{"compound": "tetragonal In2AlTe4", "space_group": "I-42m", "system": "Zn_In center, 1 out of 8", "method": "hybrid DFT (HSE06)", "substitution energy [eV]": -0.80}
{"compound": "zincblende CdS", "space_group": "F-43m", "system": "Ge_S center, 1 out of 16", "method": "SevenNet-l3i5 (machine-learned potential)", "substitution energy [eV]": 2.72}
{"compound": "monoclinic Ta5Mo3", "space_group": "C2/m", "system": "Zr_Ta center (site 3 of 3), 1 out of 15", "method": "DFT (PBEsol)", "substitution energy [eV]": 0.54}
{"compound": "tetragonal BaCu2O4", "space_group": "I41/a", "system": "S_O center, 1 out of 16", "method": "DFT (r2SCAN)", "substitution energy [eV]": 1.96}
{"compound": "PbHg3Te4", "space_group": "P-43m", "system": "In substituting for Pb, 1 in 4", "method": "SG4", "remark": "doubtful", "substitution energy [eV]": -0.54}
{"compound": "rhombohedral Ru2FeAl", "space_group": "R-3m", "system": "Cu_Fe center, 1 out of 8", "method": "DFT (r2SCAN)", "remark": "doubtful: it includes the strain energy of another functional's geometry", "substitution energy [eV]": 1.15}
{"compound": "monoclinic Sc3ZrO6", "space_group": "P21/m", "system": "Br_O center (site 2 of 6), 1 out of 24", "method": "MACE-MPA-0 (machine-learned potential)", "substitution energy [eV]": 6.21}
{"compound": "gamma-TiAl", "system": "Cd_Al center, 1 out of 16", "method": "r2SCAN+rVV10", "remark": "doubtful", "substitution energy [eV]": 1.02}
{"compound": "triclinic CsLi2YBr6", "space_group": "P1", "system": "Cd_Li center (site 2 of 2), 1 out of 6", "method": "DFT (PBEsol)", "substitution energy [eV]": 2.99}
{"compound": "monoclinic KInGe2O6", "space_group": "C2/c", "system": "Cl_O center (site 2 of 3), 1 out of 24", "method": "MS0", "remark": "doubtful: it includes the strain energy of another functional's geometry", "substitution energy [eV]": 3.29}
{"compound": "rhombohedral Pd5In", "space_group": "R32", "system": "Zn_Pd center (next to 2 In and 10 Pd), 1 out of 20", "method": "DFT (r2SCAN)", "substitution energy [eV]": -0.81}
{"compound": "cubic Pd3In", "space_group": "Pm-3m", "system": "Co_In center, 1 out of 8", "method": "DFT (PBEsol)", "remark": "doubtful: a missing or small moment may come from starting with too little spin, or none", "substitution energy [eV]": 2.79}
{"compound": "trigonal Zr5Te6", "space_group": "P-3m1", "system": "Sc_Zr center (site 4 of 4), 1 out of 15", "method": "DFT (r2SCAN)", "substitution energy [eV]": -0.72}
{"compound": "tetragonal Ge3Si2", "space_group": "I-4m2", "system": "Sn_Si center (site 1 of 2), 1 out of 20", "method": "r2SCAN+SOC", "remark": "doubtful: it includes the strain energy of another functional's geometry", "substitution energy [eV]": 0.30}
{"compound": "Pd3Se2", "space_group": "R3", "system": "Br substituting for Se, 1 in 14", "method": "hybrid DFT (HSE06)", "substitution energy [eV]": 1.01}
{"compound": "triclinic NaAuPbTe2", "space_group": "P-1", "system": "Sc_Pb center, 1 out of 6", "method": "TM", "remark": "doubtful: it includes the strain energy of another functional's geometry", "substitution energy [eV]": -1.32}
{"compound": "fcc Ni", "system": "As_Ni center, 1 out of 27", "method": "PET-OMat-S (machine-learned potential)", "substitution energy [eV]": -0.44}
{"compound": "monoclinic NbI5", "space_group": "P21/c", "system": "Se_I center (site 2 of 5), 1 out of 20", "method": "rev-vdW-DF2", "remark": "doubtful: it includes the strain energy of another functional's geometry", "substitution energy [eV]": 1.19}
{"compound": "tetragonal AuAgIn4", "space_group": "P4/mmm", "system": "Pt_Ag center, 1 out of 4", "method": "MS1", "remark": "doubtful: it includes the strain energy of another functional's geometry", "substitution energy [eV]": -1.40}
{"compound": "Mg3CdS4", "space_group": "P-43m", "system": "Cl substituting for S, 1 in 16", "method": "hybrid DFT (HSE06)", "substitution energy [eV]": 1.69}
{"compound": "monoclinic Ga2Al4N3P3", "space_group": "Cm", "system": "Si_Ga center (4-fold site), 1 out of 4", "method": "SevenNet-l3i5 (machine-learned potential)", "substitution energy [eV]": -0.28}
{"compound": "monoclinic AgCu2O4", "space_group": "C2/c", "system": "F_O center, 1 out of 16", "method": "r2SCAN+D4", "substitution energy [eV]": -1.37}
{"compound": "triclinic CaSi2O5", "system": "Sn_Si center (site 5 of 5), 1 out of 8", "method": "DFT (r2SCAN)", "substitution energy [eV]": 5.44}
{"compound": "1T-SnSe2", "space_group": "P-3m1", "system": "Ca_Sn center, 1 out of 9", "method": "TM", "remark": "doubtful: it includes the strain energy of another functional's geometry", "substitution energy [eV]": -0.46}